Simulation summary

crystal; symmetry; functional; volume [Å³/atom]
CaPt4Ag; F-43m; r2SCAN; 17.8